First-principles data

At the r2SCAN meta-GGA level, Ca3Pd4Ge4 (Immm) shows a reflectance (450 nm) of 50 %, a reflectance (550 nm) of 55 %, a reflectance (633 nm) of 55 % and a reflectance (650 nm) of 55 %. According to r2SCAN meta-GGA, Nb12AlSn3 (Pmmm) has a reflectance (450 nm) of 55 %, a reflectance (550 nm) of 56 %, a reflectance (633 nm) of 57 % and a reflectance (650 nm) of 56 %. According to r2SCAN meta-GGA, YbZnGaAl2 (I4mm) has a reflectance (450 nm) of 59 %, a reflectance (550 nm) of 55 %, a reflectance (633 nm) of 51 % and a reflectance (650 nm) of 50 %. At the r2SCAN meta-GGA level, FrAuTl2 (Cmcm) shows a reflectance (450 nm) of 43 %, a reflectance (550 nm) of 42 %, a reflectance (633 nm) of 39 % and a reflectance (650 nm) of 38 %. At the r2SCAN meta-GGA level, La4NbN5 (I4) shows a reflectance (450 nm) of 24 %, a reflectance (550 nm) of 19 %, a reflectance (633 nm) of 12 % and a reflectance (650 nm) of 12 %. According to r2SCAN meta-GGA, Y4Ru3Pt (P4/mmm) has a reflectance (450 nm) of 38 %, a reflectance (550 nm) of 45 %, a reflectance (633 nm) of 52 % and a reflectance (650 nm) of 53 %. At the r2SCAN meta-GGA level, Sr5Zn4In (P4/mmm) shows a reflectance (450 nm) of 62 %, a reflectance (550 nm) of 63 %, a reflectance (633 nm) of 61 % and a reflectance (650 nm) of 61 %. At the r2SCAN meta-GGA level, ZrGaSn (Cmcm) shows a reflectance (450 nm) of 53 %, a reflectance (550 nm) of 55 %, a reflectance (633 nm) of 55 % and a reflectance (650 nm) of 55 %. According to r2SCAN meta-GGA, Ti2CuGa3 (Cm) has a reflectance (450 nm) of 44 %, a reflectance (550 nm) of 43 %, a reflectance (633 nm) of 46 % and a reflectance (650 nm) of 47 %. According to r2SCAN meta-GGA, Sr3MgPd8 (R3m) has a reflectance (450 nm) of 50 %, a reflectance (550 nm) of 54 %, a reflectance (633 nm) of 59 % and a reflectance (650 nm) of 60 %. At the r2SCAN meta-GGA level, Ca2Rh12Si7 (P-6) shows a reflectance (450 nm) of 53 %, a reflectance (550 nm) of 54 %, a reflectance (633 nm) of 57 % and a reflectance (650 nm) of 56 %. At the r2SCAN meta-GGA level, LiRh2Si2 (P4/mbm) shows a reflectance (450 nm) of 48 %, a reflectance (550 nm) of 45 %, a reflectance (633 nm) of 42 % and a reflectance (650 nm) of 43 %.